CdAsP (space group Pna21, No. 33) | r²SCANh | calculated minimum direct energy gap: 2.00 eV | calculated band gap including spin-orbit coupling: 1.89 eV | density: 4.80 g/cm3 | energy above the convex hull of competing phases: 25 meV atom⁻¹
BaCu2O2 (space group I41/amd, No. 141) | HSE06 | calculated minimum direct energy gap: 2.61 eV | calculated band gap including spin-orbit coupling: 2.57 eV | density: 5.92 g/cm3 | energy above the convex hull of competing phases: -51 meV atom⁻¹
2H-BaNiO3 | HSE06 | calculated minimum direct energy gap: 3.25 eV
RbLiMoO4 (space group Cc, No. 9) | HSE06 | calculated minimum direct energy gap: 6.16 eV